| compound | symmetry | case | method | remark | result | measured |
|---|---|---|---|---|---|---|
| CrGa2AlO6 | R3 | - | r2SCAN+rVV10 | - | computed widest gap in the density of states around E_F 3.265 eV; computed occupied-unoccupied gap 3.265 eV | - |
| In5Y4Sr | P4/mmm | (101) surface, 11.1 Å slab | PBEsol | - | surface energy 1.1 J m-2 | - |
| Ba2AuCu | Pmc21 | - | r2SCAN+D3(BJ)-ATM+SOC | - | mean density of states in a window of roughly ±0.4 eV centred on E_F 0.657 states/eV per atom | - |
| SnAl2Ag9 | P4/mmm | Ga_{Al}, 1 out of 4 | r²SCAN | - | substitutional energy 0.2 eV | - |
| Cd2OSe | I-42d | (110) surface, 3.9 Å slab | HSE06 | - | ionization potential 6.6 eV | - |
| Ru3Mo | P63/mmc | - | MS0 | - | mean density of states in a window of roughly ±0.4 eV centred on E_F 0.938 states/eV per atom | - |
| Mo2CrC2 | C2/m | - | r2SCAN+SOC | - | total magnetic moment per atom 0.4 μB per atom | - |
| scheelite-type yttrium orthovanadate | - | S_{O}, 1 out of 16 | PBEsol | - | computed widest gap in the density of states around E_F 1.581 eV; computed occupied-unoccupied gap 1.581 eV | undoped YVO4 (I41/amd): band gap 3.8 eV |
| ordered In0.5Al0.5As0.25Sb0.75 | Pm | V_{Sb}^× (site 2 of 3), 32-site supercell, all Δμ = 0 relative to the elemental phases | OFR2 | doubtful: it includes the strain energy of another functional's geometry | ΔE_f 2.3 eV | - |
| B2 NiAl | Pm-3m | - | r²SCAN | - | lattice constant a 2.863 Å; ρ_calc 6.064 g/cm³; average nearest-neighbor distance 2.479 Å; average distance d_avg from Ni to the 8 nearest atoms 2.479 Å | a = 2.887 Å (B2 (CsCl type), stoichiometric), density 5.96 g/cm³ (B2) |
| Ni3P (trinickel phosphide) | Cmcm | (001) surface, 16.4 Å slab | r²SCAN | - | average nearest-neighbor distance 2.215 Å; z_max − z_min of the slab's atomic positions 15.31 Å; minimum interatomic distance 2.156 Å | - |
| Pd9ZrSb2 | P4/mmm | V_{Pd}^× (site 3 of 4), 24-site supercell, all Δμ = 0 relative to the elemental phases | SOGGA11 | - | ΔE_f 1.0 eV | - |
| CuPdAu7 | P312 | - | PET-OMAD-S (machine-learned potential) | - | bulk modulus 166 GPa | - |
| K4HClBr2 | P2/m | O_{Cl}, 1 out of 4 | rMS-RPBEl | doubtful: it includes the strain energy of another functional's geometry | substitutional energy 2.6 eV | - |
| ordered In0.25Ga0.5Al0.25As | I-42m | Li_{i}^×, 32-site supercell, all Δμ = 0 relative to the elemental phases | HSE06 | doubtful: it includes the strain energy of another functional's geometry | ΔE_f 0.5 eV | - |
| ordered CdS0.75Te0.25 | Cm | - | LDA | - | average volume per atom 26 Å³ per atom | - |
| Rb2KTeH | P4/mmm | - | HSE06 | - | computed widest gap in the density of states around E_F 3.217 eV; computed occupied-unoccupied gap 3.217 eV | - |
| Li2OsCl6 | R-3 | sheet, 1 layer | r2SCAN+rVV10 | - | cleavage energy 0.2 J m-2 | - |
| Nb8As3P5 | Cmm2 | neutral Nb vacancy (site 3 of 5), 32-atom cell | rev-vdW-DF2 | - | mean density of states in a window of roughly ±0.4 eV centred on E_F 0.456 states/eV per atom | - |
| Nb2TaN3 | Imm2 | - | SG4 | - | mean density of states in a window of roughly ±0.4 eV centred on E_F 0.133 states/eV per atom | - |
| AlNbO4 (aluminum niobate) | P21212 | (010) surface, 7.4 Å slab | HSE06 | - | average nearest-neighbor distance 1.856 Å; z_max − z_min of the slab's atomic positions 6.547 Å; minimum interatomic distance 1.815 Å | - |
| Mo5Ta3 | I4mm | (100) surface, 11.2 Å slab | PET-OMAD-S (machine-learned potential) | - | surface energy 3.0 J m-2 | - |
| Sc3NiGa3Si2 | P31m | - | r²SCAN | - | lattice constant a 6.527 Å; unit-cell parameter c 3.950 Å | - |
| PtRu2Sc3 | P-3m1 | V_{Pt}^×, 36-atom supercell | r2SCAN-L | - | mean density of states in a window of roughly ±0.4 eV centred on E_F 0.507 states/eV per atom | - |